Computed values

| crystal | case | theory | remark | a$_{iso}$(²⁷Al) [MHz] | axial part b of the aluminum-27 hyperfine interaction (A∥ = A$_{iso}$ + 2b) [MHz] |
|---|---|---|---|---|---|
| aluminum nitride | aluminum antisite on the nitrogen site (Al$_{\mathrm{N}}$), charge -1, spin 1/2, about Cs symmetry, nucleus: Al with 3 N at 1.89 to 1.90 Å and 1 Al at 2.25 Å, 2.25 Å from the atom with the most spin | PBEsol on HSE06 geometries | the isotropic part lacks core polarization | -18.7 | -0.74 |
| sapphire (aluminum oxide) | vacancy on the aluminum sublattice (V$_{\mathrm{Al}}$), charge 0, spin 3/2, about C3 symmetry, nucleus: Al with 6 O at 1.86 to 1.97 Å, 3.0 Å from the atom with the most spin, mean of 3 alike | r²SCAN on HSE06 geometries | the ground state is unsure; the isotropic part lacks core polarization | -1.25 | 0.26 |